According to r2SCAN meta-GGA, LiGdMg4Cu2 (Immm) has a formation energy of -0.07 eV per atom. At the r2SCAN+D4 level, NOI (Pnma) shows a formation energy of 0.16 eV per atom. At the r2SCANh level, monoclinic wolframite NbScO4 shows a formation energy of -3.39 eV per atom. According to r2SCAN meta-GGA, CuTaS2 (R3m) has a formation energy of -0.83 eV per atom. At the r2SCAN+rVV10 level, ScHoO2Br2 (Pmmn, no. 59) shows a formation energy of -3.19 eV per atom. According to r2SCAN meta-GGA, Ti2NbAl (Fm-3m) has a formation energy of -0.25 eV per atom. At the r2SCAN+rVV10 level, LiVF4 (I41md) shows a formation energy of -3.28 eV per atom. According to DFT (PBE), AlCrCo2 (Fm-3m, no. 225) has a formation energy of -0.24 eV per atom. At the r2SCAN meta-GGA level, Sn2FeMnSr2 (P4/nmm, no. 129) shows a formation energy of -0.39 eV per atom. According to r2SCAN meta-GGA, FePb2SbO6 (R3, no. 146) has a formation energy of -1.46 eV per atom. At the r2SCAN meta-GGA level, ZnRuP (P4/nmm, no. 129) shows a formation energy of -0.41 eV per atom. According to r2SCAN meta-GGA, CsP3O8 (P1, no. 1) has a formation energy of -2.26 eV per atom. According to r2SCAN+rVV10, Ca3GaAs3 (Pnma) has a formation energy of -1.21 eV per atom. According to r2SCAN meta-GGA, In2NiY (Cmcm, no. 63) has a formation energy of -0.54 eV per atom. At the HSEsol level, MgKP (P4/nmm, no. 129) shows a formation energy of -0.74 eV per atom. According to DFT (PBE), LiCo6Ge6 (P6/mmm) has a formation energy of -0.25 eV per atom. According to DFT (PBE), AuNa3P2 (C2/c, no. 15) (spin polarisation off) has a formation energy of -0.36 eV per atom. At the r2SCAN meta-GGA level, RuVP (Pnma, no. 62) (spin polarisation off) shows a formation energy of -0.75 eV per atom. At the r2SCAN+rVV10 level, Ra2RbSbBr2 (P-3m1, no. 164) shows a formation energy of -1.77 eV per atom. At the r2SCAN+rVV10 level, CuAc2TlSe4 (I-42d, no. 122) shows a formation energy of -1.58 eV per atom. According to DFT (PBE), Cu5Si2S7 (C2, no. 5) has a formation energy of -0.45 eV per atom. According to HSE06 hybrid DFT, AcKS2 (P63/mmc, no. 194) has a formation energy of -2.08 eV per atom. According to r2SCAN meta-GGA, Ga2Au5Nb (Pbam, no. 55) has a formation energy of -0.10 eV per atom. At the r2SCAN+rVV10 level, Tl3Au4Te3 (P-1) shows a formation energy of -0.17 eV per atom.